Calculated properties

Formula & Space group & Case & Functional & Result \\
\hline
Al$_2$InW & I4/mmm & - & HSE06 & electronic DOS in a window of about ±0.2 eV centered on the Fermi energy 0.623 states/eV per atom; Fermi velocity averaged over the Fermi surface 3.047 10⁵ m/s \\
AlGaCu & P4/nmm & - & optB86b-vdW & electronic DOS in a window of about ±0.2 eV centered on the Fermi energy 0.294 states/eV per atom \\
In$_3$Cu$_2$ & P-3m1 & fixed Ni$_2$In$_3$ cell & PBEsol & electronic DOS in a window of about ±0.2 eV centered on the Fermi energy 0.345 states/eV per atom \\
AuCu4In & F-43m & - & LDA & electronic DOS in a window of about ±0.2 eV centered on the Fermi energy 0.376 states/eV per atom \\
ZnLaSi & P-6m2 & - & HSE06 & electronic DOS in a window of about ±0.2 eV centered on the Fermi energy 0.510 states/eV per atom; Fermi velocity averaged over the Fermi surface 4.572 10⁵ m/s \\
Zn$_4$HfMg & P6/mmm & - & PBEsol & electronic DOS in a window of about ±0.2 eV centered on the Fermi energy 0.295 states/eV per atom; G$_{VRH}$ 52.19 GPa; VRH-averaged elastic modulus E 129.4 GPa; elastic stiffness coefficient c$_{11}$ 201.1 GPa; elastic stiffness coefficient c$_{12}$ 49.05 GPa; elastic stiffness coefficient c$_{13}$ 33.99 GPa \\
MgHg2S3 & Immm & on the lattice of MgCd2S3 & PBEsol & electronic DOS in a window of about ±0.2 eV centered on the Fermi energy 0.280 states/eV per atom \\
PbGaS & R-3m & - & rev-vdW-DF2 & electronic DOS in a window of about ±0.2 eV centered on the Fermi energy 0.581 states/eV per atom \\
ReMoB2 & Amm2 & - & r2SCAN+rVV10 & electronic DOS in a window of about ±0.2 eV centered on the Fermi energy 0.421 states/eV per atom; Fermi velocity averaged over the Fermi surface 6.405 10⁵ m/s \\
CuZn$_2$ & P4/nmm & (001)-plane biaxial strain: -3.6% & r2SCAN & electronic DOS in a window of about ±0.2 eV centered on the Fermi energy 0.204 states/eV per atom; mean biaxial stress (tension positive) -1.294 GPa \\
RuPt & R-3m & - & PBEsol+SOC & electronic DOS in a window of about ±0.2 eV centered on the Fermi energy 0.983 states/eV per atom \\
PtI$_2$Br$_2$ & P2/m & - & LDA & electronic DOS in a window of about ±0.2 eV centered on the Fermi energy 0.531 states/eV per atom; G$_{VRH}$ 12.84 GPa; VRH-averaged elastic modulus E 34.30 GPa; polycrystalline Poisson's ratio ν (Hill average) 0.336 \\